Simulation summary

Calculations on AuRh₂Ba₈ in C2/m, #12 with r2SCAN+rVV10 yield a Ba-5d N(E_F) per eV per Ba atom of 0.59, a Rh-4d N(E_F) per eV per Rh atom of 0.11 and an Au-5d N(E_F) per eV per Au atom of 0.025.

Calculations on Al₂Zn₂Ce in I4/mmm, #139 with DFT-r2SCAN yield a Ce-5d N(E_F) per eV per Ce atom of 0.61, a Ce-4f N(E_F) per eV per Ce atom of 0.46, a Zn-3d N(E_F) per eV per Zn atom of 0.011 and an Al-3p N(E_F) per eV per Al atom of 0.19.

With DFT-r2SCAN, we obtain for BaMg3Cu in Pm-3m a Ba-5d N(E_F) per eV per Ba atom of 0.71 and a Cu-3d N(E_F) per eV per Cu atom of 0.039.

Calculations on Ag₃Cu₈Y in R3m, #160 with DFT-r2SCAN yield an Y-4d N(E_F) per eV per Y atom of 0.96, a Cu-3d N(E_F) per eV per Cu atom of 0.11 and an Ag-4d N(E_F) per eV per Ag atom of 0.039.

With DFT-r2SCAN, we obtain for CoEuOS in P6₃mc, #186 a Eu-5d N(E_F) per eV per Eu atom of 0.036, a Eu-4f N(E_F) per eV per Eu atom of 1.23, a Co-3d N(E_F) per eV per Co atom of 0.13, an O-2p N(E_F) per eV per O atom of 0.029 and a S-3p N(E_F) per eV per S atom of 0.017.

Calculations on Sc₂Y in C2/m, #12 with DFT-r2SCAN yield an Y-4d N(E_F) per eV per Y atom of 0.55 and a Sc-3d N(E_F) per eV per Sc atom of 0.71.

With DFT-r2SCAN, we obtain for GaRuMnV in F4̄3m, #216 a V-3d N(E_F) per eV per V atom of 0.55, a Mn-3d N(E_F) per eV per Mn atom of 0.57, a Ru-4d N(E_F) per eV per Ru atom of 0.36, a Ga-4s N(E_F) per eV per Ga atom of 0.008 and a Ga-4p N(E_F) per eV per Ga atom of 0.11.

With DFT-r2SCAN, we obtain for Sn₂Au₃Ca in C2/m, #12 a Ca-3d N(E_F) per eV per Ca atom of 0.25, an Au-5d N(E_F) per eV per Au atom of 0.080, a Sn-5s N(E_F) per eV per Sn atom of 0.074 and a Sn-5p N(E_F) per eV per Sn atom of 0.41.

With DFT-r2SCAN, we obtain for CrInMnSe₃ in Cmcm, #63 a Mn-3d N(E_F) per eV per Mn atom of 0.14, an In-5s N(E_F) per eV per In atom of 0.14, an In-5p N(E_F) per eV per In atom of 0.033, a Cr-3d N(E_F) per eV per Cr atom of 0.26 and a Se-4p N(E_F) per eV per Se atom of 0.14.

With DFT-r2SCAN, we obtain for Ni₂Ca₃P₃ in Cmcm, #63 a Ca-3d N(E_F) per eV per Ca atom of 0.21, a Ni-3d N(E_F) per eV per Ni atom of 0.68 and a P-3p N(E_F) per eV per P atom of 0.44.

With r2SCAN+U, we obtain for Ba2Co4O7Cl in P-1 a Ba-5d N(E_F) per eV per Ba atom of 0.032, a Co-3d N(E_F) per eV per Co atom of 0.77, a Cl-3p N(E_F) per eV per Cl atom of 0.004 and an O-2p N(E_F) per eV per O atom of 0.13.

With DFT-r2SCAN, we obtain for LaYGaSn in Amm2 a La-5d N(E_F) per eV per La atom of 0.60, a La-4f N(E_F) per eV per La atom of 0.041, an Y-4d N(E_F) per eV per Y atom of 0.59, a Ga-4s N(E_F) per eV per Ga atom of 0.011, a Ga-4p N(E_F) per eV per Ga atom of 0.20 and a Sn-5s N(E_F) per eV per Sn atom of 0.005.

Calculations on CoNi₂Se₂ in Ibam, #72 with DFT-r2SCAN yield a Ni-3d N(E_F) per eV per Ni atom of 0.41, a Co-3d N(E_F) per eV per Co atom of 0.56 and a Se-4p N(E_F) per eV per Se atom of 0.17.

Calculations on Cu₂ZrY in P4/mmm, #123 with DFT-r2SCAN yield an Y-4d N(E_F) per eV per Y atom of 0.91, a Zr-4d N(E_F) per eV per Zr atom of 1.22 and a Cu-3d N(E_F) per eV per Cu atom of 0.12.

Calculations on InAg₃Mg₂La₃ in Amm2, #38 with DFT-r2SCAN yield a La-5d N(E_F) per eV per La atom of 1.47, a La-4f N(E_F) per eV per La atom of 0.15, an Ag-4d N(E_F) per eV per Ag atom of 0.057, an In-5s N(E_F) per eV per In atom of 0.046 and an In-5p N(E_F) per eV per In atom of 1.01.

Calculations on Sr3AuN in Pm-3m with r2SCAN+rVV10 yield a Sr-4d N(E_F) per eV per Sr atom of 0.46, an Au-5d N(E_F) per eV per Au atom of 0.030 and a N-2p N(E_F) per eV per N atom of 0.15.

Calculations on ZnRh₂LaSi in P4/nmm, #129 with DFT-r2SCAN yield a La-5d N(E_F) per eV per La atom of 0.46, a La-4f N(E_F) per eV per La atom of 0.067, a Rh-4d N(E_F) per eV per Rh atom of 0.28, a Zn-3d N(E_F) per eV per Zn atom of 0.008 and a Si-3p N(E_F) per eV per Si atom of 0.22.

Calculations on Ir₉CoNb₂ in P4/mmm, #123 with DFT-r2SCAN yield a Nb-4d N(E_F) per eV per Nb atom of 0.27, a Co-3d N(E_F) per eV per Co atom of 0.74 and an Ir-5d N(E_F) per eV per Ir atom of 0.55.

Calculations on TaNb2In in Cmmm with DFT-r2SCAN yield a Ta-5d N(E_F) per eV per Ta atom of 0.79, a Nb-4d N(E_F) per eV per Nb atom of 0.91, an In-5s N(E_F) per eV per In atom of 0.072 and an In-5p N(E_F) per eV per In atom of 0.29.

With r2SCAN+rVV10, we obtain for Bi₄Pt₂Sr in P4₂/mnm, #136 a Sr-4d N(E_F) per eV per Sr atom of 0.31, a Pt-5d N(E_F) per eV per Pt atom of 0.28, a Bi-6s N(E_F) per eV per Bi atom of 0.065 and a Bi-6p N(E_F) per eV per Bi atom of 0.47.

With DFT-r2SCAN, we obtain for Mn6Co5Rh in Immm a Mn-3d N(E_F) per eV per Mn atom of 0.62, a Co-3d N(E_F) per eV per Co atom of 0.72 and a Rh-4d N(E_F) per eV per Rh atom of 0.61.

Calculations on Mg₅Ca in P6/mmm, #191 with DFT-r2SCAN yield a Ca-3d N(E_F) per eV per Ca atom of 0.94.

With DFT-r2SCAN, we obtain for UNiKS₃ in Cmcm, #63 a Ni-3d N(E_F) per eV per Ni atom of 0.42, a U-6d N(E_F) per eV per U atom of 0.076, a U-5f N(E_F) per eV per U atom of 0.87 and a S-3p N(E_F) per eV per S atom of 0.059.

With DFT-r2SCAN, we obtain for Ca3Ni2Pd7 in R-3m a Ca-3d N(E_F) per eV per Ca atom of 0.14, a Ni-3d N(E_F) per eV per Ni atom of 0.98 and a Pd-4d N(E_F) per eV per Pd atom of 0.38.

Calculations on GaZnRhMn in F4̄3m, #216 with DFT-r2SCAN yield a Mn-3d N(E_F) per eV per Mn atom of 0.37, a Rh-4d N(E_F) per eV per Rh atom of 0.50, a Zn-3d N(E_F) per eV per Zn atom of 0.009, a Ga-4s N(E_F) per eV per Ga atom of 0.041 and a Ga-4p N(E_F) per eV per Ga atom of 0.31.

With r2SCAN+U, we obtain for Mn₂LaSrO₆ in Imm2, #44 a Sr-4d N(E_F) per eV per Sr atom of 0.003, a La-5d N(E_F) per eV per La atom of 0.005, a La-4f N(E_F) per eV per La atom of 0.001, a Mn-3d N(E_F) per eV per Mn atom of 0.30 and an O-2p N(E_F) per eV per O atom of 0.062.

With DFT-r2SCAN, we obtain for NbAu4Zn in P4/mmm a Nb-4d N(E_F) per eV per Nb atom of 1.29, an Au-5d N(E_F) per eV per Au atom of 0.11 and a Zn-3d N(E_F) per eV per Zn atom of 0.005.

With DFT-r2SCAN, we obtain for AlMg₁₄Sb in P6̄m2, #187 an Al-3p N(E_F) per eV per Al atom of 0.51, a Sb-5s N(E_F) per eV per Sb atom of 0.014 and a Sb-5p N(E_F) per eV per Sb atom of 0.26.

Calculations on Cr₄InAgTe₈ in F4̄3m, #216 with r2SCAN+rVV10 yield an Ag-4d N(E_F) per eV per Ag atom of 0.012, an In-5s N(E_F) per eV per In atom of 0.011, an In-5p N(E_F) per eV per In atom of 0.008, a Cr-3d N(E_F) per eV per Cr atom of 0.011, a Te-5s N(E_F) per eV per Te atom of 0.001 and a Te-5p N(E_F) per eV per Te atom of 0.045.

With DFT-r2SCAN, we obtain for ScPd₆O₈ in Fm3̄m, #225 a Pd-4d N(E_F) per eV per Pd atom of 0.91, a Sc-3d N(E_F) per eV per Sc atom of 0.091 and an O-2p N(E_F) per eV per O atom of 0.21.

With DFT-r2SCAN, we obtain for Pt₄Sr₂P₃ in I4̄m2, #119 a Sr-4d N(E_F) per eV per Sr atom of 0.20, a Pt-5d N(E_F) per eV per Pt atom of 0.68 and a P-3p N(E_F) per eV per P atom of 0.41.

With DFT-r2SCAN, we obtain for Rh₃Sr₃P₂ in Pnma, #62 a Sr-4d N(E_F) per eV per Sr atom of 0.28, a Rh-4d N(E_F) per eV per Rh atom of 0.34 and a P-3p N(E_F) per eV per P atom of 0.22.